Computed values

With r2SCAN + spin-orbit coupling, we obtain for electron transport in WBi<sub>2</sub>O<sub>6</sub> (space group C2/m) a thermopower S with 1e+18 carriers/cm³ at 900 K of -769 μV K⁻¹, a thermopower S with 1e+19 carriers/cm³ at 900 K of -570 μV K⁻¹, a thermopower S with 1e+20 carriers/cm³ at 900 K of -372 μV K⁻¹ and a thermopower S with 1e+21 carriers/cm³ at 900 K of -174 μV K⁻¹.
Calculations on FeMnLa<sub>3</sub>S<sub>7</sub> (space group P6<sub>3</sub>) with r²SCAN yield a constant-volume specific heat capacity at 298 K of 0.369 J/(g K).
With r2SCAN + spin-orbit coupling, we obtain for Nb<sub>2</sub>BaO<sub>4</sub> (space group Pbcm) (remark: The undoped crystal's own electrons and holes change the coefficient by 10 μV/K or more up to 10¹⁸ per cm³ at 900 K, and the second set's often at heavier doping and lower temperature too. Those values hang on the gap, and on giving electrons and holes the same relaxation time. r2SCAN usually makes a gap too narrow. HSE06 gives these bands a gap of 1.46 eV) an undoped electrical conductivity over relaxation time along the a axis at 600 K of 0.00087 ×10¹⁸ per Ω m s, an undoped electrical conductivity over relaxation time along the a axis at 900 K of 0.033 ×10¹⁸ per Ω m s, an undoped electrical conductivity over relaxation time along the b axis at 600 K of 0.00065 ×10¹⁸ per Ω m s, an undoped electrical conductivity over relaxation time along the b axis at 900 K of 0.022 ×10¹⁸ per Ω m s, an undoped conductivity σ along lattice vector c divided by scattering time τ at 600 K of 0.00078 ×10¹⁸ per Ω m s and an undoped conductivity σ along lattice vector c divided by scattering time τ at 900 K of 0.029 ×10¹⁸ per Ω m s.
With r2SCAN+rVV10, we obtain for Bi<sub>2</sub>Sr<sub>2</sub>Te<sub>5</sub> (space group P-3m1) an average on-site force constant of Sr of 69 N/m, an average on-site force constant of Bi of 69 N/m and an average on-site force constant of Te of 67 N/m.
With r²SCAN, we obtain for Rb2Li2SiO4 (space group P-1) an electronic contribution to the dielectric constant of 2.62, an ε<sub>0</sub> − ε<sub>∞</sub> of 5.55, an optical index n of 1.62, a birefringence δ of 0.021, a reflectance in the transparent region below the gap of 0.056 and an electronic part of the polarisability (α<sub>el</sub>) of 10.7 Å³ per formula unit.
Calculations on SnCu<sub>2</sub>BaS<sub>4</sub> (space group P3<sub>1</sub>21) with r²SCAN yield an average on-site force constant of Ba of 70 N/m, an average on-site force constant of Cu of 52 N/m, an average on-site force constant of Sn of 212 N/m and an average on-site force constant of S of 120 N/m.
Calculations on InMg<sub>2</sub>AgSe<sub>4</sub> (space group Cm) with HSE06 + spin-orbit coupling yield a σ/τ (undoped, 600 K) of 8.7e-05 ×10¹⁸ per Ω m s and a σ/τ (undoped, 900 K) of 0.0060 ×10¹⁸ per Ω m s.
With r²SCAN, we obtain for RbBO<sub>2</sub> (space group R-3c) a computed bandgap energy of 4.56 eV.
With r2SCAN+rVV10, we obtain for MgCa<sub>5</sub>Se<sub>6</sub> (space group C2/m) (600 K) a lattice thermal conductivity along the a axis of 3.3 W/(m K), a lattice thermal conductivity κ<sub>l</sub> in the b direction of 3.2 W/(m K) and a phonon thermal conductivity parallel to c of 3.2 W/(m K).
With r2SCAN+U, we obtain for AgNiPd2O6 (space group C2/m) a minimum nickel–oxygen bond distance d<sub>min</sub> of 1.91 Å, a minimum palladium–oxygen bond distance d<sub>min</sub> of 1.99 Å and a minimum silver–oxygen bond distance d<sub>min</sub> of 2.39 Å.
With r2SCAN + spin-orbit coupling, we obtain for electron transport in PaNa<sub>3</sub>F<sub>8</sub> (space group I4/mmm) (remark: The electrons are so heavy that they may hop rather than move in bands, which the calculation assumes) a thermopower S with 1e+18 carriers/cm³ at 300 K of -839 μV K⁻¹, a thermopower S with 1e+19 carriers/cm³ at 300 K of -640 μV K⁻¹, a thermopower S with 1e+20 carriers/cm³ at 300 K of -442 μV K⁻¹ and a thermopower S with 1e+21 carriers/cm³ at 300 K of -240 μV K⁻¹.
Calculations on Cd<sub>2</sub>CaAs<sub>2</sub> (space group P-3m1) with r²SCAN yield a highest infrared-active longitudinal optical mode frequency of 217 cm⁻¹.